DFT results

4H-SiC, Si-site K (K_Si), 4H polytype, quasi-cubic Si site, q = +1, spin moment 2 μB, defect density 1e20 cm⁻³, without phonon-carrier scattering, isotropic average by r2SCAN + T-matrix and Boltzmann transport (remark: this method missed its lab check on dopants that give free carriers; the defect's scattering is probably a little low; leaves out scattering by the defect's spin or reorientation) → reduction of the lattice thermal conductivity at 300 K 62 %, added thermal resistivity at 300 K 3.8 m K/kW
rutile SnO2 (P42/mnm), Mn on Sn's site, neutral, 3 unpaired electrons, 1e20 defects/cm³, averaged over directions by r2SCAN + T-matrix and Boltzmann transport (remark: this method missed its lab check; leaves out scattering by the defect's spin or reorientation) → reduction of the lattice thermal conductivity at 300 K 13 %, added thermal resistivity at 300 K 3.3 m K/kW
ZnInGaO4 (R3m, rhombohedral), In-site Ba (Ba_In), ordered structure, charge state -1, phonon-carrier scattering neglected, defect concentration 1×10²⁰ cm⁻³, directionally averaged by HSE06 (partly with r2SCAN force constants) + T-matrix and Boltzmann transport (remark: the same calculation in r2SCAN missed its lab check on dopants that give free carriers; the defect's scattering is probably a little low; the real, disordered material conducts heat much less well; probably a little high, from the phonon mesh) → reduction of the lattice thermal conductivity at 300 K 20 %, added thermal resistivity at 300 K 9.9 m K/kW